DFT results

* BaSr₄Ca₈(110) slab (space group C2/m), 15.5 Å film: r2SCAN E_vac − EF 2.7 eV
* SnS2 (space group I41/amd), Pd substituting for Sn, 1 in 8: MACE-MPA-0 (machine-learned potential) ΔE_sub 0.9 eV
* NbIrCo₄ (space group F4̄3m), neutral Co vacancy defect (v_Co), 24-atom cell: HSE06 (remark: doubtful: the cells may be in different spin or electronic states, so their differences needn't come from the stated change) electronic density of states near the Fermi level (within about 0.4 eV) 0.355 states/eV per atom, DOS spin polarization near EF -45.05 %, total spin moment per cell 30.48 Bohr magnetons
* Mg₆S₅Se(010) slab (space group C2/m), 5.5 Å film: r2SCAN electron affinity χ 3.6 eV
* TiV₂(110) slab (space group I4/mmm), 4.3 Å film: BEEF-vdW (remark: doubtful: it includes the strain energy of another functional's geometry) surface energy 2.2 J/m²
* MgZn2Cd3SeSTe4 (space group Cm): MACE-MPA-0 (machine-learned potential) bulk modulus K 41 GPa
* tetragonal Heusler MnRh₂Sb: PBEsol+DMFT maximum long-time d-shell magnetic moment in the paramagnetic phase 3.822 Bohr magnetons, max. instantaneous d moment 3.929 Bohr magnetons
* ordered YMg₀.₅Zn₁₁.₅ (space group Cm): r2SCAN electronic density of states near the Fermi level (within about 0.4 eV) 0.212 states/eV per atom
* Li₃PS₃O (space group Cm): TASK hole conductivity effective mass (directional harmonic mean) 1.371 m₀
* MgSb₂F₈ (space group C2/m), isolated sheet, 2 layers: rVV10 electron affinity χ 2.2 eV
* EuPtGe (space group P213), (001) surface, 12.9 Å film: PBEsol electronic density of states near the Fermi level (within about 0.2 eV) 2.247 states/eV per atom, DOS spin polarization near EF 79.90 %, maximum atom-resolved spin moment 6.800 Bohr magnetons
* CuAu-ordered CuAlSe₂, Zn replacing Cu (Zn_Cu), 1 in 8: r2SCAN+D3(BJ) (remark: doubtful) total spin moment per cell 0.926 Bohr magnetons
* TaAsTe (space group Immm): HSE06 calculated band gap 0.0 eV
* Sr₂SnI₆ (space group C2/m): LDA electron effective mass m* 0.67 m₀
* Hf3Ti2NbCoSb2 (space group Amm2): r2SCAN formation enthalpy -0.4 eV atom⁻¹
* KLi₂As (space group R3̄m), Ge replacing As (Ge_As), 1 in 16: vdW-DF3-opt1 ΔE_sub 2.2 eV